{"compound": "ZnTe:Al (F-43m, [Al] = 1.1×10²¹ cm⁻³, 6.25% of the Zn sublattice)", "system": "periodic doping, neutral charge state, lattice vectors held at pristine r2SCAN+rVV10 values, SOC off", "method": "r²SCAN", "remark": "not checked against measurements", "energy of the conduction valley at L relative to the band edge (undoped host) [eV]": 0.355, "change on doping in the energy of the conduction valley at L relative to the band edge [eV]": -0.016}
{"compound": "AlSb:C (F-43m, [C] = 1.1×10²¹ cm⁻³, 6.25% of the Al sublattice)", "system": "periodic doping, neutral charge state, lattice vectors held at pristine r2SCAN+rVV10 values, SOC off", "method": "TASK on r2SCAN geometries", "remark": "not checked against measurements", "energy of the conduction valley at L relative to the band edge (undoped host) [eV]": 0.373, "change on doping in the energy of the conduction valley at L relative to the band edge [eV]": 0.041, "energy of the conduction valley at Γ relative to the band edge (undoped host) [eV]": 0.956, "change on doping in the energy of the conduction valley at Γ relative to the band edge [eV]": 0.144}